r2SCAN gives LiOsF6 (space group P312) (remark: without LO-TO splitting) a maximum zone-center phonon frequency (no LO-TO splitting) of 681 cm^-1.
r2SCAN predicts that TaAsO5 (space group P4/n) (remark: doubtful: two programs disagree under PBEsol) has a hole eff. mass (directional harmonic avg.) of 2.918 m0.